Relaxed structures from a DFT study of N on O's site near the interface of amorphous HfO2 on amorphous InGaZn4O7

They can include metastable forms and reference structures, such as a clean host or a free molecule. Learned potentials proposed many of the starting structures, and made any amorphous part.

A periodic cell (Ga22Hf80In22NO313Zn88, charge +4, net moment 1 μB), relaxed in HSE06:
526
Lattice="11 11 0 -11 11 0 0 0 26.5684" pbc="T T T"
O 4.334 8.606 0.155
O -0.028 7.134 0.536
O 3.058 17.659 0.532
O 0.148 18.074 0.477
O 2.946 6.439 0.596
O -4.343 8.923 0.798
In 1.595 2.533 0.915
O 6.714 8.961 0.905
O -1.368 9.474 0.87
In 1.521 13.376 0.942
Zn 0.109 10.753 1.046
O -1.308 20.452 0.981
Zn -0.003 21.902 1.004
Zn -3.656 7.09 1.069
Zn -3.602 18.136 1.101
O -9.12 10.072 1.195
O -4.837 5.551 1.275
O -4.832 16.63 1.319
Zn 2.809 8.33 1.446
Zn 5.896 12.793 1.407
Zn -5.094 12.913 1.419
O 1.24 4.471 1.481
Zn -8.112 8.432 1.476
O 1.807 9.932 1.522
O 1.484 15.394 1.51
In -3.11 10.504 1.557
In 7.929 10.476 1.591
O -5.672 11.014 1.569
O 5.129 10.979 1.563
Zn 4.427 17.049 1.922
Zn 4.397 6.022 1.977
O -0.134 12.553 2.041
O -0.114 1.593 2.072
Zn -7.567 11.141 2.103
Zn -0.824 7.912 2.195
Zn -0.788 18.868 2.201
Zn 3.288 10.979 2.254
O -3.192 12.436 2.293
O 7.829 12.412 2.268
Zn -5.435 9.137 2.539
O -8.318 12.873 2.531
O 5.373 14.243 2.53
Zn 5.527 9.086 2.552
O 2.636 12.79 2.569
O -5.585 14.291 2.647
O -2.106 4.101 2.651
Zn -4.087 4.357 2.657
O -2.578 7.222 2.734
O -2.086 15.12 2.691
Zn -4.068 15.432 2.706
Ga -1.696 2.345 2.787
O -6.786 7.841 2.802
Ga -1.706 13.35 2.776
O -2.53 18.214 2.772
O 4.179 7.794 2.878
Zn 1.459 5.163 3.242
Zn 1.485 16.155 3.26
O 3.436 5.419 3.619
O 0.102 6.507 3.64
O -3.933 9.922 3.561
O 7.044 9.91 3.573
O 3.476 16.436 3.559
O 0.139 17.507 3.636
In 3.758 14.206 3.735
Zn 0.992 1.85 3.761
Zn 0.974 12.834 3.787
In -7.238 14.24 3.805
O -0.746 9.155 3.924
O -0.703 20.158 3.93
O -7.005 10.555 3.96
In -1.951 5.672 4.095
O 3.997 10.512 4.069
In -1.947 16.698 4.147
O 1.734 3.531 4.45
Zn -2.766 8.639 4.412
Zn -5.211 11.235 4.385
Zn 5.796 11.193 4.404
O -1.04 1.866 4.521
Zn 8.262 8.707 4.495
O -1.034 12.868 4.51
O 1.757 14.528 4.451
O 2.199 19.364 4.533
O -3.898 4.848 4.572
Ga 3.61 7.034 4.628
O 2.174 8.324 4.622
O -3.887 15.874 4.646
Ga 3.596 18.025 4.602
Zn -0.87 10.924 4.748
Zn 10.175 10.933 4.729
Ga 0.387 7.931 4.786
Ga 0.422 18.939 4.789
O 5.042 13.042 5.008
O -9.699 11.303 5.116
O 1.269 11.275 5.136
O -5.973 13.064 5.065
Ga -8.239 10.03 5.163
Ga 2.724 9.996 5.217
Zn 6.401 14.329 5.455
Zn -4.609 14.354 5.51
O -2.7 7.152 5.634
O -5.92 7.398 5.616
O 5.061 7.377 5.7
O -2.692 18.183 5.684
O -0.93 4.934 5.835
Zn 1.06 15.662 5.934
O -0.931 15.954 5.874
Zn 1.062 4.654 5.953
Zn -4.464 6.126 6.017
Zn -1.41 3.046 6.112
O -2.094 10.404 6.145
O 8.907 10.378 6.082
Zn -1.432 14.051 6.114
Zn -4.464 17.137 6.105
O 2.413 17.097 6.175
O 2.39 6.059 6.297
O -4.98 10.848 6.37
O 6.054 10.819 6.395
O 0.074 7.901 6.588
O 0.115 18.917 6.59
Ga 1.207 1.311 6.697
Zn -5.605 8.97 6.704
Ga 1.186 12.318 6.689
Zn 4.693 12.255 6.743
O 7.791 13.403 6.72
Zn 5.366 8.967 6.767
Zn -6.31 12.312 6.81
O -3.222 13.406 6.763
O 5.403 15.507 6.823
O -7.693 9.475 6.873
O 3.295 9.471 6.92
O 0.463 13.967 6.927
O -5.63 15.493 6.908
O 0.478 2.956 6.956
Ga -3.311 11.495 6.969
Ga 7.72 11.491 6.967
In -1.51 6.524 7.3
In -1.525 17.551 7.349
Zn -0.808 9.538 7.389
O -8.125 12.087 7.439
O 2.868 12.099 7.417
Zn 3.743 16.276 7.378
Zn -0.833 20.556 7.372
Zn 3.718 5.273 7.52
Zn 2.013 18.663 7.521
Zn 1.991 7.624 7.585
O 0.168 0.232 7.767
O 0.109 11.278 7.752
O -3.317 5.482 7.932
O -3.363 16.523 8.013
O -4.629 8.311 8.307
O 6.349 8.335 8.376
O 5.313 12.993 8.427
In 6.632 14.628 8.357
Ga -8.306 10.42 8.503
Ga 2.637 10.427 8.491
In -4.421 14.656 8.454
O -5.764 13.016 8.557
O -0.339 5.51 8.743
O 7.977 11.242 8.743
Zn 0.65 14.863 8.723
O 3.524 17.861 8.743
Zn 0.662 3.847 8.763
O -1.624 8.36 8.761
O -3.337 11.239 8.782
O 2.63 15.115 8.751
O -0.281 16.572 8.762
O -1.592 19.361 8.758
O 2.633 4.107 8.938
O 3.496 6.864 8.873
O 1.429 9.061 8.854
O 1.531 20.022 8.898
Zn 3.333 13.338 9.118
Zn -7.674 13.311 9.288
Zn -6.346 8.313 9.36
Ga 0.313 0.863 9.503
In -4.201 6.426 9.526
Zn 4.628 8.338 9.477
Ga 0.218 11.912 9.484
O -6.765 10.192 9.626
O 4.148 10.216 9.623
Zn -5.249 11.509 9.639
In -4.26 17.465 9.633
In -3.296 9.328 9.803
In 7.69 9.376 9.773
Zn 5.562 11.672 9.804
O 2.023 11.769 9.846
O -0.201 2.536 9.902
O -8.885 11.712 9.884
O -0.287 13.6 9.856
O 5.388 15.892 9.933
O -5.631 15.882 10.068
In -0.108 8.917 10.299
In 3.335 16.464 10.293
In -0.06 19.87 10.267
O -0.929 10.858 10.402
Zn 8.276 12.355 10.389
O -3.642 14.09 10.425
O 7.409 14.127 10.359
In 3.316 5.474 10.473
Ga -0.746 5.875 10.471
O 10.276 10.804 10.513
Zn -2.769 12.318 10.49
Ga -0.711 16.89 10.49
O -4.901 7.943 10.781
O -2.591 6.095 10.891
O 6.04 7.993 10.877
O 4.202 12.982 10.885
O -2.565 17.096 10.882
O 0.49 7.095 11.049
O 6.881 10.998 11.024
O -6.935 13.027 11.144
O -4.129 10.944 11.158
O 0.469 18.116 11.19
Zn 5.608 14.358 11.264
Zn -5.44 14.311 11.385
O -2.11 8.845 11.516
O 8.881 8.891 11.498
In 3.248 10.935 11.512
In -7.585 10.903 11.594
Zn -2.574 15.238 11.622
Zn -2.592 4.249 11.661
O -0.588 4.513 11.74
Zn -0.206 13.65 11.814
O -0.568 15.568 11.779
Zn -0.202 2.578 11.858
O 1.52 9.797 11.934
O 2.428 15.456 11.862
O 3.677 6.92 12.039
O -9.313 9.767 12.037
O 3.685 17.885 11.965
O 2.302 4.542 12.106
Zn 2.017 7.943 12.097
Zn -1.629 10.597 12.265
Zn 9.44 10.592 12.285
O -1.906 12.6 12.32
O 9.091 12.574 12.27
Zn 2.833 13.629 12.32
Zn 2.035 18.896 12.291
Ga -5.812 7.888 12.393
Zn -8.268 13.597 12.499
Zn -2.741 18.388 12.504
Zn -2.787 7.359 12.557
Ga 5.118 7.965 12.576
O 4.671 9.781 12.596
O -6.312 9.602 12.717
Zn 6.385 10.762 12.87
Zn 0.586 5.432 13.037
Zn -4.687 10.733 13.029
O 1.077 12.89 13.01
O 5.162 14.963 13.049
O 0.983 1.75 13.204
O -5.89 14.975 13.19
Zn 0.302 16.638 13.2
O 3.703 12.079 13.338
Zn 3.538 16.193 13.289
O 6.52 7.035 13.396
O -4.612 7.071 13.516
O -2.854 15.083 13.544
O -2.845 4.092 13.588
Zn 3.462 5.066 13.644
Zn -9.928 10.752 13.636
O -7.255 11.844 13.578
O 1.356 7.131 13.719
Zn 0.985 10.915 13.713
O 6.578 12.568 13.726
O -1.489 6.689 13.843
O -4.479 12.59 13.834
Ga 8.284 13.258 13.829
O -0.831 10.003 13.915
Ga -2.756 13.248 13.872
Zn -4.556 16.092 13.921
O -1.473 17.657 13.859
O 1.313 18.2 13.951
O -0.833 21.025 14.017
Zn -4.594 5.03 14.095
Zn -0.294 8.14 14.274
O 7.103 9.607 14.286
O -3.855 9.62 14.409
O 2.942 3.152 14.459
Zn -0.367 19.158 14.452
O 4.492 8.203 14.645
Zn 4.074 10.298 14.565
Hf 4.861 13.254 14.568
O 3.037 14.301 14.631
O -0.012 4.3 14.668
Hf -6.188 13.234 14.743
O -0.095 15.284 14.683
O 2.186 9.81 14.853
Zn -7.067 10.3 14.886
Hf 1.166 13.741 14.993
O 3.304 16.887 15.014
Hf 1.112 2.735 15.12
O -9.026 9.914 15.185
O -1.74 12.51 15.211
O 9.291 12.535 15.181
Hf -1.708 5.307 15.315
Hf 2.541 7.761 15.315
Hf -1.827 16.208 15.292
O 3.094 5.806 15.415
O -6.678 8.428 15.418
Hf 8.615 10.346 15.419
Hf 6.462 7.837 15.483
Hf -2.244 10.343 15.466
O -3.679 5.956 15.596
Hf -4.473 7.908 15.631
O 0.95 11.932 15.633
O -3.817 16.875 15.57
Hf 2.46 18.635 15.735
O 5.336 14.87 15.82
O 4.732 11.722 15.922
O 0.632 7.969 16.072
O -5.888 14.809 16.069
O -2.606 19.325 16.093
O -2.509 8.368 16.197
O -6.245 11.791 16.176
O -2.898 14.717 16.186
O -2.74 3.839 16.285
O 0.435 19.105 16.302
O 0.772 1.237 16.374
O 7.469 11.578 16.542
Hf 3.462 15.64 16.601
O -0.703 10.032 16.692
O -3.433 11.46 16.696
O 1.818 14.418 16.839
O 1.961 3.4 16.892
O 5.835 9.152 16.94
O 9.88 10.057 16.949
Hf 1.345 10.326 16.869
O 5.352 6.583 16.998
Hf -10.032 10.287 16.98
Hf 3.436 4.754 17.118
O -1.129 6.033 17.085
O -5.436 6.616 17.076
O 2.908 8.78 17.083
O -1.477 16.996 17.065
O -5 9.19 17.228
Hf -2.268 13.099 17.236
Hf 8.76 13.135 17.2
Hf -4.412 15.713 17.349
Hf -4.371 4.802 17.363
O 2.932 17.454 17.382
Hf -0.81 8.026 17.476
O -8.44 8.95 17.636
Hf 5.781 11.13 17.603
Hf -1.099 18.941 17.61
Hf -5.156 11.122 17.779
O -0.777 14.508 18.012
O -0.656 3.491 18.07
Hf -6.514 7.992 18.138
Hf 4.455 7.998 18.103
O 1.938 11.776 18.093
O 7.241 13.864 18.321
O 4.725 15.325 18.265
O -0.906 1.092 18.408
Hf 0.954 2.203 18.439
O 2.952 6.277 18.379
O -0.891 12.065 18.385
O -3.713 13.924 18.383
Hf 0.926 13.406 18.517
O -6.089 15.355 18.514
O 0.57 9.268 18.588
O -9.231 11.301 18.588
O -3.236 5.839 18.715
O 0.093 20.295 18.824
O 4.636 9.94 18.878
O -3.392 16.809 18.873
O -2.08 8.737 18.978
O -6.478 10.042 19.049
O 7.396 11.223 19.023
O 0.073 17.461 18.954
Hf -1.386 5.105 19.128
O 8.519 8.595 19.144
O 5.024 12.555 19.108
Hf -1.458 16.059 19.145
O -3.606 11.32 19.19
O 2.319 3.78 19.32
O 0.2 6.729 19.266
O 2.147 14.937 19.34
Hf 9.257 10.61 19.443
O -5.856 12.628 19.364
Hf -1.732 10.702 19.624
O -5.153 7.515 19.695
Hf -9.072 9.266 19.673
O 5.48 7.463 19.824
Hf 4.073 14.384 19.939
O 3.326 18.639 19.881
Hf 1.78 5.66 20.061
Hf -6.772 14.388 20.13
Hf -3.226 7.691 20.242
Hf 1.548 16.81 20.216
Hf 7.148 13.021 20.284
Hf -3.504 18.375 20.329
O -2.383 3.631 20.366
Hf 1.015 8.846 20.425
Hf 4.274 11.075 20.43
Hf -3.825 13.109 20.441
O 0.664 1.976 20.532
O 0.608 13.012 20.537
O -2.35 14.645 20.461
O 2.356 10.35 20.592
O -0.068 4.612 20.739
O 2.581 7.563 20.724
Hf -6.496 11.125 20.723
O 8.933 12.096 20.807
O -0.1 15.637 20.763
O -1.989 6.336 20.887
O -0.175 10.4 21.048
O -2.086 12.151 20.983
O 5.819 14.511 20.999
O -1.923 17.419 21.014
O 1.207 18.842 21.007
O -8.388 10.475 21.143
O 3.264 12.767 21.062
O 3.515 16.148 21.106
O -5.083 14.627 21.171
O 3.554 5.117 21.273
O -2.631 9.528 21.349
O 6.005 11.58 21.387
O -7.487 12.874 21.366
O -1.135 20.854 21.45
N 0.156 21.028 21.423
Hf -0.993 2.733 21.482
Hf -6.213 7.376 21.457
Hf 4.485 7.399 21.592
O -4.766 11.591 21.633
Hf -0.974 13.702 21.567
O -6.096 9.399 21.808
O 4.581 9.421 21.807
Hf 1.587 11.769 21.837
O -4.198 7.872 22.113
O -0.146 7.981 22.098
O 7.173 8.513 22.074
Hf -9.222 12.093 22.059
O 1.308 5.888 22.335
O 6.069 6.268 22.348
Hf -0.825 5.835 22.425
O 1.281 16.837 22.354
Hf -0.86 16.712 22.545
O 7.711 13.546 22.646
O -5.363 5.906 22.668
Hf -4.256 9.933 22.683
O -3.306 13.674 22.735
O 0.595 20.791 22.703
Hf 6.223 10.191 22.82
O -0.115 1.296 22.946
Hf -1.069 9.93 22.902
Hf 6.505 15.107 22.861
O 1.762 3.072 23.038
O 1.473 9.735 22.976
O -0.123 12.173 23.016
Hf -4.47 15.316 23.035
O 3.452 18.223 23.046
Hf 1.468 18.808 23.004
O 1.81 14.332 23.137
Hf 3.037 15.809 23.086
O -0.764 3.891 23.204
Hf 2.83 4.706 23.179
O -0.778 14.849 23.23
O -2.781 5.572 23.349
O 3.518 7.162 23.336
O 7.926 11.081 23.407
Hf 1.457 7.684 23.472
O -2.712 16.638 23.539
O -2.696 10.996 23.562
O 4.644 14.533 23.645
O 2.467 11.95 23.73
O -6.396 14.775 23.703
Hf 9.818 10.656 23.764
O -2.336 8.449 23.936
O -8.488 11.671 23.975
O -0.194 18.1 23.999
Hf -3.979 7.105 24.081
Hf 7.228 7.377 24.097
O 8.785 8.841 24.222
O 5.566 11.665 24.273
O -5.379 11.796 24.413
O -0.141 6.748 24.467
O 5.838 8.92 24.49
O -5.035 8.954 24.453
Hf 0.325 2.603 24.602
Hf -3.277 12.611 24.623
Hf 0.472 13.567 24.553
Hf 7.502 12.624 24.693
O 2.193 19.65 24.697
O 2.316 5.774 24.83
O -0.208 9.632 24.797
O 2.507 16.762 24.837
Hf 3.95 12.981 24.865
Hf -6.97 13.09 24.928
Hf 1.819 10.467 24.966
O 9.487 12.431 24.953
O -3.821 14.702 25.009
O 7.265 14.698 24.98
Zn -2.069 4.781 25.119
O 5.679 6.231 25.069
Zn -1.929 15.254 25.081
Hf -7.184 7.373 25.24
O 2.232 8.479 25.187
O -1.504 13.212 25.188
O -0.019 20.891 25.248
O -5.495 6.287 25.261
Hf 3.911 7.184 25.438
O 2.233 3.147 25.538
Hf -8.878 10.451 25.617
Hf -1.216 8.118 25.673
O 2.32 13.974 25.707
O -0.049 15.334 25.653
Hf -1.03 19.143 25.711
O -0.328 4.167 25.776
O -2.746 6.713 25.858
O 3.577 11.123 25.853
O -2.7 18.014 25.907
Hf -5.453 10.372 26.045
O 0.779 11.896 26.029
O 0.85 1.094 26.156
Hf 5.431 10.221 26.161
O -7.27 11.55 26.229
Zn 5.861 15.486 26.21
Zn -5.069 15.581 26.246
O -3.684 11.432 26.291
O 7.176 11.399 26.317
O 5.198 13.625 26.292
Hf 1.039 5.606 26.426
O -7.021 9.044 26.378
O -5.956 13.858 26.44
Hf 1.298 16.541 26.49
